Within HISS, single hydrogen atom at an oxygen vacancy site in amorphous Al-Sn-Zn oxide, cation ratio Al:Sn:Zn = 1:2:4 (remark: a learned potential made the glass; not checked against measurements; some of its traps are shallow in r2SCAN, and may ionise in a larger cell; at some sites another trap is over 1 eV lower) is found to have a standard deviation of the ε(+1/-1) transition level across defect sites of 0.36 eV and a standard deviation over sites of the transition level ε(+1/-1), including any exothermic hop at each charge of 0.37 eV.